Simulation summary

HSE06 run on CaAl2Se2S2 [Fddd] finished: formation enthalpy = -1.47 eV/atom
r2SCAN run on NiAs-type CoSb finished: formation enthalpy = -0.03 eV/atom [experimental value: formation enthalpy -41.8 kJ/mol (γ)]